## NaAlSnO4 in I-4
GGA-PBEsol results
polycrystalline shear modulus in the Voigt-Reuss-Hill approximation: 21.52 GPa
Young's modulus E in the Hill approximation: 55.56 GPa
C11: 82.14 GPa
C12: 29.51 GPa
C13: 34.18 GPa

## Sc2NbZn in P4/mmm
PET-MAD-S 1.6 (machine-learned potential) results
polycrystalline shear modulus in the Voigt-Reuss-Hill approximation: 34.27 GPa
Young's modulus E in the Hill approximation: 90.37 GPa
C11: 124.5 GPa
C12: 50.23 GPa
C13: 74.05 GPa
C33: 100.6 GPa

## Zn2Sn in Fm-3m
PET-MAD-S 1.6 (machine-learned potential) results
polycrystalline shear modulus in the Voigt-Reuss-Hill approximation: 10.40 GPa
Young's modulus E in the Hill approximation: 29.47 GPa
C11: 65.63 GPa
C12: 55.47 GPa
C44: 16.74 GPa
VRH Poisson's ratio: 0.416

## Cu3AsS4 in I-42m
PET-OMAD-S (machine-learned potential) results
polycrystalline shear modulus in the Voigt-Reuss-Hill approximation: 28.78 GPa
Young's modulus E in the Hill approximation: 77.32 GPa
C11: 105.6 GPa
C12: 71.36 GPa
C13: 70.86 GPa
C33: 103.5 GPa
lab value: Cu3AsS4 (phase not stated): shear modulus 47.5 GPa (298 K, ultrasound), Young's modulus 132 GPa (298 K)

## SrMgAgZn in R3m
MACE-MPA-0 (machine-learned potential) results
polycrystalline shear modulus in the Voigt-Reuss-Hill approximation: 15.67 GPa
Young's modulus E in the Hill approximation: 39.52 GPa
C11: 62.71 GPa
C12: 26.37 GPa
C13: 13.86 GPa
C33: 32.72 GPa

## In3P2Sb in P3m1
PET-OMAD-S (machine-learned potential) results
polycrystalline shear modulus in the Voigt-Reuss-Hill approximation: 24.25 GPa
Young's modulus E in the Hill approximation: 63.22 GPa
C11: 86.93 GPa
C12: 37.50 GPa
C13: 32.14 GPa
C33: 106.1 GPa

## GeSi2 in C2/m
PET-OMAD-S (machine-learned potential) results
polycrystalline shear modulus in the Voigt-Reuss-Hill approximation: 46.75 GPa
Young's modulus E in the Hill approximation: 117.5 GPa
VRH Poisson's ratio: 0.257
Vickers hardness HV from an empirical formula: 7.060 GPa
longitudinal wave speed cL in a polycrystal: 6.455 km/s
transverse sound velocity vt of the polycrystalline aggregate: 3.694 km/s

## BiInSb2Te6 in Imm2
r²SCAN results
polycrystalline shear modulus in the Voigt-Reuss-Hill approximation: 11.89 GPa
Young's modulus E in the Hill approximation: 32.70 GPa
VRH Poisson's ratio: 0.375
longitudinal wave speed cL in a polycrystal: 2.951 km/s
transverse sound velocity vt of the polycrystalline aggregate: 1.320 km/s
ΘD (elastic): 139.0 K

## CaSiF6 in R-3
PET-MAD-S 1.6 (machine-learned potential) results
polycrystalline shear modulus in the Voigt-Reuss-Hill approximation: 19.75 GPa
Young's modulus E in the Hill approximation: 39.92 GPa
C11: 38.13 GPa
C12: -16.16 GPa
C13: 12.81 GPa
C33: 51.47 GPa

## CaNi3Al2 in P6/mmm
vdW-DF3-opt1 results
polycrystalline shear modulus in the Voigt-Reuss-Hill approximation: 69.56 GPa
Young's modulus E in the Hill approximation: 173.9 GPa
C11: 190.3 GPa
C12: 58.67 GPa
C13: 78.58 GPa
C33: 243.8 GPa

## pyrite-type MgTe2 in Pa-3
PET-OMAD-S (machine-learned potential) results
polycrystalline shear modulus in the Voigt-Reuss-Hill approximation: 23.85 GPa
Young's modulus E in the Hill approximation: 59.98 GPa
C11: 72.98 GPa
C12: 25.28 GPa
C44: 23.86 GPa
max. Γ phonon freq. (computed cell): 226.8 cm^-1

## YGaN2 in P3m1
PET-OMat-S (machine-learned potential) results
polycrystalline shear modulus in the Voigt-Reuss-Hill approximation: 33.84 GPa
Young's modulus E in the Hill approximation: 92.77 GPa
C11: 167.9 GPa
C12: 92.13 GPa
C13: 96.53 GPa
C33: 172.3 GPa

## Ti5Cu in P4/mmm
MACE-MPA-0 (machine-learned potential) results
polycrystalline shear modulus in the Voigt-Reuss-Hill approximation: 29.78 GPa
Young's modulus E in the Hill approximation: 82.88 GPa
C11: 190.1 GPa
C12: 74.70 GPa
C13: 123.4 GPa
C33: 127.8 GPa

## NbNi3 in P6_3/mmc
MACE-MPA-0 (machine-learned potential) results
polycrystalline shear modulus in the Voigt-Reuss-Hill approximation: 95.87 GPa
Young's modulus E in the Hill approximation: 252.0 GPa
C11: 366.4 GPa
C12: 171.1 GPa
C13: 150.5 GPa
C33: 356.1 GPa

## GaAl4P5 in I-4m2
GFN1-xTB (tight binding) results
polycrystalline shear modulus in the Voigt-Reuss-Hill approximation: 37.92 GPa
Young's modulus E in the Hill approximation: 95.91 GPa
C11: 126.0 GPa
C12: 26.84 GPa
C13: 50.95 GPa
C33: 101.3 GPa

## MgIrZn in Amm2
PET-MAD-S 1.6 (machine-learned potential) results
polycrystalline shear modulus in the Voigt-Reuss-Hill approximation: 60.11 GPa
Young's modulus E in the Hill approximation: 155.6 GPa
VRH Poisson's ratio: 0.294
longitudinal wave speed cL in a polycrystal: 4.392 km/s
transverse sound velocity vt of the polycrystalline aggregate: 2.371 km/s
ΘD (elastic): 322.4 K